Calculated properties

When Ag3MoO3F3 [R3] is calculated with r²SCAN, the main Raman peak position is 853 cm⁻¹, the area fraction of the most intense Raman line in per cent is 64, the scattering efficiency of the strongest Raman-active phonon is 3000 ×10⁻⁹ per cm per sr, the Raman efficiency summed over all modes is 4800 ×10⁻⁹ per cm per sr and the orientationally averaged clamped-ion permittivity is 4.38.
When LaCuOSe (lanthanum copper oxyselenide) [P4/nmm] is calculated with r²SCAN, the main Raman peak position is 96 cm⁻¹, the area fraction of the most intense Raman line in per cent is 35, the scattering efficiency of the strongest Raman-active phonon is 680 ×10⁻⁹ per cm per sr, the Raman efficiency summed over all modes is 2000 ×10⁻⁹ per cm per sr and the orientationally averaged clamped-ion permittivity is 7.14.
We ran r²SCAN on Ba3Sc2WO9 [P-3m1] and found that its main Raman peak position is 816 cm⁻¹, its area fraction of the most intense Raman line in per cent is 42, its scattering efficiency of the strongest Raman-active phonon is 280 ×10⁻⁹ per cm per sr, its Raman efficiency summed over all modes is 660 ×10⁻⁹ per cm per sr and its orientationally averaged clamped-ion permittivity is 4.56.
When CaC2O2N2 [R3c] is calculated with r²SCAN, the main Raman peak position is 726 cm⁻¹, the area fraction of the most intense Raman line in per cent is 13, the scattering efficiency of the strongest Raman-active phonon is 34 ×10⁻⁹ per cm per sr, the Raman efficiency summed over all modes is 260 ×10⁻⁹ per cm per sr and the orientationally averaged clamped-ion permittivity is 3.14.
We ran r²SCAN on Zr3TiO8 [I-42m] and found that its main Raman peak position is 307 cm⁻¹, its area fraction of the most intense Raman line in per cent is 32, its scattering efficiency of the strongest Raman-active phonon is 380 ×10⁻⁹ per cm per sr, its Raman efficiency summed over all modes is 1200 ×10⁻⁹ per cm per sr and its orientationally averaged clamped-ion permittivity is 5.25.
When LaAlO3 (lanthanum aluminum oxide) [Imma] is calculated with r²SCAN, the main Raman peak position is 140 cm⁻¹, the area fraction of the most intense Raman line in per cent is 50, the scattering efficiency of the strongest Raman-active phonon is 72 ×10⁻⁹ per cm per sr, the Raman efficiency summed over all modes is 140 ×10⁻⁹ per cm per sr and the orientationally averaged clamped-ion permittivity is 4.40. Experimentally, LaAlO3 (phase not stated) has an electronic permittivity of 4.
When Ge2SeS3 [Cm] is calculated with r²SCAN+rVV10 and r²SCAN, the main Raman peak position is 305 cm⁻¹, the area fraction of the most intense Raman line in per cent is 26, the scattering efficiency of the strongest Raman-active phonon is 1300 ×10⁻⁹ per cm per sr, the Raman efficiency summed over all modes is 4800 ×10⁻⁹ per cm per sr and the orientationally averaged clamped-ion permittivity is 4.76.
We ran r²SCAN on BaSiF6 (barium silicofluoride) [R-3m] and found that its main Raman peak position is 666 cm⁻¹, its area fraction of the most intense Raman line in per cent is 49, its scattering efficiency of the strongest Raman-active phonon is 18 ×10⁻⁹ per cm per sr, its Raman efficiency summed over all modes is 37 ×10⁻⁹ per cm per sr and its orientationally averaged clamped-ion permittivity is 2.16.
When calcium titanate-type magnesium aluminum oxide is calculated with r²SCAN, the main Raman peak position is 698 cm⁻¹, the area fraction of the most intense Raman line in per cent is 26, the scattering efficiency of the strongest Raman-active phonon is 3.5 ×10⁻⁹ per cm per sr, the Raman efficiency summed over all modes is 13 ×10⁻⁹ per cm per sr and the orientationally averaged clamped-ion permittivity is 3.09. In experiments on MgAl2O4 (Fd-3m), the electronic permittivity is 3 (from n squared).
We ran r²SCAN+rVV10 and r²SCAN on ZrP2Se6 [R3] and found that its main Raman peak position is 223 cm⁻¹, its area fraction of the most intense Raman line in per cent is 26, its scattering efficiency of the strongest Raman-active phonon is 3300 ×10⁻⁹ per cm per sr, its Raman efficiency summed over all modes is 13000 ×10⁻⁹ per cm per sr and its orientationally averaged clamped-ion permittivity is 7.47.
When YCuSc4S8 [R3m] is calculated with r²SCAN, the main Raman peak position is 350 cm⁻¹, the area fraction of the most intense Raman line in per cent is 25, the scattering efficiency of the strongest Raman-active phonon is 2100 ×10⁻⁹ per cm per sr, the Raman efficiency summed over all modes is 8700 ×10⁻⁹ per cm per sr and the orientationally averaged clamped-ion permittivity is 7.07.
When InSnF3 [Cm] is calculated with r²SCAN+rVV10 and r²SCAN, the main Raman peak position is 69 cm⁻¹, the area fraction of the most intense Raman line in per cent is 40, the scattering efficiency of the strongest Raman-active phonon is 1800 ×10⁻⁹ per cm per sr, the Raman efficiency summed over all modes is 4400 ×10⁻⁹ per cm per sr and the orientationally averaged clamped-ion permittivity is 4.31.
We ran r²SCAN on Cu3NbSe3S [R3m] and found that its main Raman peak position is 265 cm⁻¹, its area fraction of the most intense Raman line in per cent is 43, its scattering efficiency of the strongest Raman-active phonon is 2400 ×10⁻⁹ per cm per sr, its Raman efficiency summed over all modes is 5500 ×10⁻⁹ per cm per sr and its orientationally averaged clamped-ion permittivity is 6.76.
When Be4TeO7 [F-43m] is calculated with r²SCAN, the main Raman peak position is 814 cm⁻¹, the area fraction of the most intense Raman line in per cent is 72, the scattering efficiency of the strongest Raman-active phonon is 250 ×10⁻⁹ per cm per sr, the Raman efficiency summed over all modes is 350 ×10⁻⁹ per cm per sr and the orientationally averaged clamped-ion permittivity is 3.13.
When MgAl4S7 [Pmn21] is calculated with r²SCAN, the main Raman peak position is 235 cm⁻¹, the area fraction of the most intense Raman line in per cent is 26, the scattering efficiency of the strongest Raman-active phonon is 220 ×10⁻⁹ per cm per sr, the Raman efficiency summed over all modes is 860 ×10⁻⁹ per cm per sr and the orientationally averaged clamped-ion permittivity is 4.09.
When Mg2Si5N8 [Cc] is calculated with r²SCAN, the main Raman peak position is 164 cm⁻¹, the area fraction of the most intense Raman line in per cent is 28, the scattering efficiency of the strongest Raman-active phonon is 40 ×10⁻⁹ per cm per sr, the Raman efficiency summed over all modes is 150 ×10⁻⁹ per cm per sr and the orientationally averaged clamped-ion permittivity is 3.90.
When MgHg2Se2S [Cmc21] is calculated with r²SCAN+rVV10 and r²SCAN, the main Raman peak position is 82 cm⁻¹, the area fraction of the most intense Raman line in per cent is 47, the scattering efficiency of the strongest Raman-active phonon is 1800 ×10⁻⁹ per cm per sr, the Raman efficiency summed over all modes is 3800 ×10⁻⁹ per cm per sr and the orientationally averaged clamped-ion permittivity is 7.25.
We ran r²SCAN on Y2Si3O3N4 [P-421m] and found that its main Raman peak position is 735 cm⁻¹, its area fraction of the most intense Raman line in per cent is 26, its scattering efficiency of the strongest Raman-active phonon is 54 ×10⁻⁹ per cm per sr, its Raman efficiency summed over all modes is 210 ×10⁻⁹ per cm per sr and its orientationally averaged clamped-ion permittivity is 4.18.
We ran r²SCAN on Sr3Ga2O6 [I4/mmm] and found that its main Raman peak position is 651 cm⁻¹, its area fraction of the most intense Raman line in per cent is 52, its scattering efficiency of the strongest Raman-active phonon is 91 ×10⁻⁹ per cm per sr, its Raman efficiency summed over all modes is 180 ×10⁻⁹ per cm per sr and its orientationally averaged clamped-ion permittivity is 3.79.
We ran r²SCAN on SrBi2Al2O7 [R32] and found that its main Raman peak position is 639 cm⁻¹, its area fraction of the most intense Raman line in per cent is 34, its scattering efficiency of the strongest Raman-active phonon is 200 ×10⁻⁹ per cm per sr, its Raman efficiency summed over all modes is 600 ×10⁻⁹ per cm per sr and its orientationally averaged clamped-ion permittivity is 3.43.
We ran r²SCAN on CuBS2 [P21] and found that its main Raman peak position is 894 cm⁻¹, its area fraction of the most intense Raman line in per cent is 37, its scattering efficiency of the strongest Raman-active phonon is 5400 ×10⁻⁹ per cm per sr, its Raman efficiency summed over all modes is 15000 ×10⁻⁹ per cm per sr and its orientationally averaged clamped-ion permittivity is 8.20.
We ran r²SCAN on BaMg3(CO3)4 [R32] and found that its main Raman peak position is 1120 cm⁻¹, its area fraction of the most intense Raman line in per cent is 31, its scattering efficiency of the strongest Raman-active phonon is 32 ×10⁻⁹ per cm per sr, its Raman efficiency summed over all modes is 100 ×10⁻⁹ per cm per sr and its orientationally averaged clamped-ion permittivity is 2.68.
We ran r²SCAN on Sr3(BO3)2 (strontium orthoborate) [R-3c] and found that its main Raman peak position is 907 cm⁻¹, its area fraction of the most intense Raman line in per cent is 24, its scattering efficiency of the strongest Raman-active phonon is 16 ×10⁻⁹ per cm per sr, its Raman efficiency summed over all modes is 67 ×10⁻⁹ per cm per sr and its orientationally averaged clamped-ion permittivity is 2.94.
When rhombohedral CsGeCl3 [R3m] is calculated with r²SCAN+rVV10 and r²SCAN, the main Raman peak position is 187 cm⁻¹, the area fraction of the most intense Raman line in per cent is 70, the scattering efficiency of the strongest Raman-active phonon is 7500 ×10⁻⁹ per cm per sr, the Raman efficiency summed over all modes is 11000 ×10⁻⁹ per cm per sr and the orientationally averaged clamped-ion permittivity is 3.91.
When NaBe4SbO7 [P63mc] is calculated with r²SCAN, the main Raman peak position is 770 cm⁻¹, the area fraction of the most intense Raman line in per cent is 24, the scattering efficiency of the strongest Raman-active phonon is 36 ×10⁻⁹ per cm per sr, the Raman efficiency summed over all modes is 150 ×10⁻⁹ per cm per sr and the orientationally averaged clamped-ion permittivity is 3.12.
When Bi4Si3O12 (bismuth orthosilicate) [I-43d] is calculated with r²SCAN, the main Raman peak position is 96 cm⁻¹, the area fraction of the most intense Raman line in per cent is 36, the scattering efficiency of the strongest Raman-active phonon is 310 ×10⁻⁹ per cm per sr, the Raman efficiency summed over all modes is 860 ×10⁻⁹ per cm per sr and the orientationally averaged clamped-ion permittivity is 3.93.
We ran r²SCAN+rVV10 and r²SCAN on CsTmSiS4 [P212121] and found that its main Raman peak position is 409 cm⁻¹, its area fraction of the most intense Raman line in per cent is 40, its scattering efficiency of the strongest Raman-active phonon is 350 ×10⁻⁹ per cm per sr, its Raman efficiency summed over all modes is 860 ×10⁻⁹ per cm per sr and its orientationally averaged clamped-ion permittivity is 4.33.
When La2MoO6 [I-42m] is calculated with r²SCAN, the main Raman peak position is 954 cm⁻¹, the area fraction of the most intense Raman line in per cent is 30, the scattering efficiency of the strongest Raman-active phonon is 290 ×10⁻⁹ per cm per sr, the Raman efficiency summed over all modes is 990 ×10⁻⁹ per cm per sr and the orientationally averaged clamped-ion permittivity is 3.87.
When D03 triiron aluminide is calculated with r²SCAN, the main Raman peak position is 182 cm⁻¹.
When Ca2HoTaO6 [P21/c] is calculated with r²SCAN, the main Raman peak position is 794 cm⁻¹, the area fraction of the most intense Raman line in per cent is 21, the scattering efficiency of the strongest Raman-active phonon is 58 ×10⁻⁹ per cm per sr, the Raman efficiency summed over all modes is 280 ×10⁻⁹ per cm per sr and the orientationally averaged clamped-ion permittivity is 4.08.
We ran r²SCAN+rVV10 and r²SCAN on NaInBr4 [P212121] and found that its main Raman peak position is 188 cm⁻¹, its area fraction of the most intense Raman line in per cent is 43, its scattering efficiency of the strongest Raman-active phonon is 590 ×10⁻⁹ per cm per sr, its Raman efficiency summed over all modes is 1400 ×10⁻⁹ per cm per sr and its orientationally averaged clamped-ion permittivity is 3.24.
When PrAl3(BO3)4 (praseodymium aluminium borate) [C2/c] is calculated with r²SCAN, the main Raman peak position is 1029 cm⁻¹, the area fraction of the most intense Raman line in per cent is 17, the scattering efficiency of the strongest Raman-active phonon is 11 ×10⁻⁹ per cm per sr, the Raman efficiency summed over all modes is 64 ×10⁻⁹ per cm per sr and the orientationally averaged clamped-ion permittivity is 3.13.